formula, space group, functional, V/N [Å3/atom]
Al2PtSr, Cmcm, r²SCAN, 22.3
Ruddlesden–Popper TiLaNaO4, -, r2SCAN+rVV10, 13.1